{"formula": "5-atom zinc cluster adsorbed on the α-cristobalite SiO2(101) surface bearing 2.4 trimethylsiloxy and 2.4 OH groups per nm²", "case": "most stable 3D or vertical isomer", "xc": "r2SCAN+rVV10", "remark": "an atom lies within the surface", "minimum intra-cluster Zn-Zn bond length [angstrom]": 2.55, "shortest adsorbate–H(surface) distance [angstrom]": 2.78, "Bader charge transfer from the cluster to the support (positive when the cluster loses electrons) [e]": 0.12, "net spin magnetisation of the cluster by Hirshfeld partitioning [Bohr magnetons]": 0.0, "metal–support adhesion energy of the whole cluster, with the free cluster held in its adsorbed shape (positive if bound) [eV]": 0.63}